Simulation summary

Formula & Space group & Case & Functional & Remark & Surface energy per unit area [J m-2] \\
\hline
Al₂Fe₈Si & C2/m & (100) face, slab thickness = 15.0 Å & PBEsol & - & 2.7 \\
DyGe₂Ni₂ & I4/mmm & (100) face, slab thickness = 8.1 Å & PET-OMat-S (machine-learned potential) & - & 1.4 \\
Ga₂SSeTe & Cc & (010) face, slab thickness = 10.3 Å & PBEsol & - & 0.5 \\
Cd₂O₆WZn & P2₁/c & (010) face, slab thickness = 11.0 Å & r2SCAN & - & 0.9 \\
Ag₂La₄O & I4/mmm & (100) face, slab thickness = 12.4 Å & PBEsol & - & 0.9 \\
In3Al2P5 & C2 & (100) surface, 9.0 Å film & r2SCAN & - & 1.6 \\
KBr₃ (potassium tribromide) & R3̄m & (112̄0) face, slab thickness = 10.6 Å & HISS & doubtful: it includes the strain energy of another functional's geometry & 0.1 \\
TiPtAuCu & I-4m2 & (100) surface, 9.7 Å film & HSE06 & doubtful: it includes the strain energy of another functional's geometry & 1.9 \\
YGaF6 & Fm-3m & (001) surface, 4.1 Å film & r2SCAN+D3(BJ)-ATM & - & 0.9 \\
AuPt₂Te₃ & P3̄m1 & (0001) face, slab thickness = 5.1 Å & PBEsol & - & 0.4 \\
BBi₂Sc₄ & I4/mmm & (001) face, slab thickness = 22.4 Å & HISS+SOC & doubtful: it includes the strain energy of another functional's geometry & 0.5 \\
In3Al2N2P3 & Imm2 & (100) surface, 3.8 Å film & HSE06 & - & 0.6 \\
BeGeAs2 & I-42d & (110) surface, 11.4 Å film & HSE06 & - & 0.9 \\
BaZnOS & P3m1 & (11-20) surface, 6.0 Å film & PET-OMAD-S+D3(BJ) (machine-learned potential) & - & 0.8 \\
Sc2HfIn3 & P4/mmm & (110) surface, 4.5 Å film & r2SCAN & - & 1.1 \\
AgPt₅Zn₆ & Cmmm & (010) face, slab thickness = 18.0 Å & PET-OMAD-S (machine-learned potential) & - & 1.6 \\
Hf₄Ru₅Sn & P4/mmm & (101) face, slab thickness = 9.5 Å & HSE06 & doubtful: it includes the strain energy of another functional's geometry & 2.9 \\
L12 GeNi₃ & Pm3̄m & (111) face, slab thickness = 10.2 Å & PBEsol & - & 1.9 \\
Ag₃Mg₃Zn₂ & Immm & (100) face, slab thickness = 6.7 Å & PET-OMat-S (machine-learned potential) & - & 0.9 \\
PtAu4Cu5 & P4/mmm & (110) surface, 7.9 Å film & r2SCAN+rVV10+SOC & doubtful: it includes the strain energy of another functional's geometry & 1.8 \\
KFeCl₄ (potassium tetrachloridoferrate(III)) & P2₁/c & (001) face, slab thickness = 4.9 Å & PBEsol & - & 0.0 \\
Al₃CuTi₄ & R3m & (112̄0) face, slab thickness = 4.3 Å & HSE03 & doubtful: it includes the strain energy of another functional's geometry & 1.7 \\
CoO₄V & Cmcm & (110) face, slab thickness = 13.5 Å & r2SCAN+rVV10 & doubtful: the run may have ended in a false, metastable or unconverged electronic or spin state & 2.9 \\
GaTeY₂ & Cmcm & (001) face, slab thickness = 6.2 Å & r2SCAN & - & 1.1 \\